formula, space group, system, method, remark, result
GeSi2O6, "C2, no. 5", -, DFT-PBEsol, -, min. Ge–1NN distance 1.742 Å; longest Ge–neighbour distance in the first coordination sphere 1.745 Å
ordered Si0.5Ge0.25Sn0.25, "Cm, no. 8", -, DFT-PBEsol, -, min. Ge–1NN distance 2.393 Å; longest Ge–neighbour distance in the first coordination sphere 2.649 Å
ordered NiSi0.75Ge0.25, "Pm, no. 6", -, DFT-PBEsol, -, min. Ge–1NN distance 2.324 Å; longest Ge–neighbour distance in the first coordination sphere 2.720 Å
Sn2CGe, "Pm, no. 6", -, DFT-PBEsol, -, min. Ge–1NN distance 2.071 Å; longest Ge–neighbour distance in the first coordination sphere 2.179 Å
GeTeO4, "Cmmm, no. 65", under 20 GPa, DFT-PBEsol, doubtful, min. Ge–1NN distance 1.837 Å
ordered Hf0.5Ti0.5Ge0.5Si1.5, "C2, no. 5", -, DFT-PBE, -, min. Ge–1NN distance 2.610 Å; longest Ge–neighbour distance in the first coordination sphere 3.347 Å
ZrGeSi2O8, "C2/m, no. 12", -, DFT (r2SCAN), -, min. Ge–1NN distance 1.873 Å; longest Ge–neighbour distance in the first coordination sphere 1.940 Å
GeSi5, "Pm, no. 6", -, DFT-PBEsol, -, min. Ge–1NN distance 2.386 Å; longest Ge–neighbour distance in the first coordination sphere 2.394 Å
ordered Si0.5Ge0.375Sn0.125, "Cm, no. 8", -, DFT-PBE, -, min. Ge–1NN distance 2.398 Å; longest Ge–neighbour distance in the first coordination sphere 2.594 Å
Ni4SiGe3, Pm, -, DFT-PBE, -, min. Ge–1NN distance 2.348 Å; longest Ge–neighbour distance in the first coordination sphere 2.840 Å
ordered WGe0.8Si1.2, "Cm, no. 8", -, DFT-PBEsol, -, min. Ge–1NN distance 2.608 Å; longest Ge–neighbour distance in the first coordination sphere 2.761 Å
PdPtGeSi, "Pm, no. 6", -, DFT (r2SCAN), -, min. Ge–1NN distance 2.475 Å; longest Ge–neighbour distance in the first coordination sphere 2.944 Å